Simulation summary

| formula | symmetry | functional | result |
|---|---|---|---|
| Ge2LaRu2 | #139 | r2SCAN | nearest-neighbour Ru–Ge distance 2.44 Å; nearest-neighbour La–Ru distance 3.33 Å |
| C5OTi6 | #12 | r2SCAN | nearest-neighbour Ti–C distance 2.10 Å; nearest-neighbour Ti–O distance 2.20 Å |
| AgHg2AlTe4 | I-42m | r²SCAN+rVV10 | nearest-neighbour Al–Te distance 2.63 Å; nearest-neighbour Ag–Te distance 2.78 Å; nearest-neighbour Hg–Te distance 2.82 Å |
| Al2MgSe4 | #166 | r²SCAN+rVV10 | nearest-neighbour Al–Se distance 2.29 Å; nearest-neighbour Mg–Se distance 2.66 Å |
| C6H6Cl2KNO3S | #14 | r²SCAN+rVV10 | nearest-neighbour O–H distance 0.98 Å; nearest-neighbour C–H distance 1.08 Å; NN C–C separation 1.39 Å; nearest-neighbour O–S distance 1.46 Å; nearest-neighbour N–S distance 1.60 Å; nearest-neighbour C–Cl distance 1.73 Å |
| tarapacaite (CrK2O4) | - | r2SCAN | nearest-neighbour Cr–O distance 1.64 Å; nearest-neighbour K–O distance 2.68 Å |
| CrZr3Se8 | R-3m | r²SCAN+rVV10 | nearest-neighbour Cr–Se distance 2.57 Å; nearest-neighbour Zr–Se distance 2.68 Å |
| Ge2SSe | #11 | r²SCAN+rVV10 | nearest-neighbour Ge–S distance 2.43 Å; nearest-neighbour Ge–Se distance 2.54 Å |
| MgSe2Zn | #115 | r²SCAN+rVV10 | nearest-neighbour Zn–Se distance 2.46 Å; nearest-neighbour Mg–Se distance 2.55 Å |
| TiV3O9 | Cc | r²SCAN+U | nearest-neighbour V–O distance 1.68 Å; nearest-neighbour Ti–O distance 1.92 Å |
| scheelite-type LuVO4 | I41/a | r2SCAN | nearest-neighbour V–O distance 1.72 Å; nearest-neighbour Lu–O distance 2.30 Å |
| Gd5O12Ru2 | #12 | r2SCAN | nearest-neighbour Ru–O distance 1.93 Å; nearest-neighbour Gd–O distance 2.30 Å |
| InNTi2 MAX phase | - | r2SCAN | nearest-neighbour Ti–N distance 2.09 Å; nearest-neighbour Ti–In distance 2.97 Å |
| As4GeNa8 | #227 | r2SCAN | nearest-neighbour Ge–As distance 2.51 Å; nearest-neighbour Na–Ge distance 2.97 Å; nearest-neighbour Na–As distance 3.03 Å |
| cubic perovskite BaO3Zr | - | r2SCAN | nearest-neighbour Zr–O distance 2.10 Å; nearest-neighbour Ba–O distance 2.97 Å |
| AmBr2F | #8 | r²SCAN+rVV10 | nearest-neighbour Am–F distance 2.35 Å; nearest-neighbour Br–F distance 3.05 Å |
| AlCaCuSr | #160 | r²SCAN+rVV10 | nearest-neighbour Cu–Al distance 2.51 Å; nearest-neighbour Ca–Cu distance 3.12 Å; nearest-neighbour Sr–Al distance 3.30 Å |
| V2P5O16 | P2/c | r2SCAN | nearest-neighbour P–O distance 1.49 Å; nearest-neighbour V–O distance 1.88 Å |
| perovskite CrMn2O6Sb | - | r²SCAN+U | nearest-neighbour Cr–O distance 1.98 Å; nearest-neighbour Sb–O distance 1.98 Å; nearest-neighbour Mn–O distance 2.13 Å |
| S3SeSnZr | #31 | r²SCAN+rVV10 | nearest-neighbour Zr–S distance 2.54 Å; nearest-neighbour Sn–S distance 2.58 Å; nearest-neighbour Sn–Se distance 2.65 Å |
| MnNb3Se6 | #182 | r2SCAN | nearest-neighbour Nb–Se distance 2.60 Å; nearest-neighbour Mn–Se distance 2.63 Å |
| SrCuF4 | I4/mcm | r2SCAN | nearest-neighbour Cu–F distance 1.89 Å; nearest-neighbour Sr–F distance 2.49 Å |
| Ag2Al2SeTe3 | #5 | r²SCAN+rVV10 | nearest-neighbour Al–Se distance 2.41 Å; nearest-neighbour Al–Te distance 2.61 Å; nearest-neighbour Ag–Se distance 2.67 Å |
| Mg3VCl8 | R-3m | r²SCAN+U+rVV10 | nearest-neighbour Mg–Cl distance 2.50 Å; nearest-neighbour V–Cl distance 2.50 Å |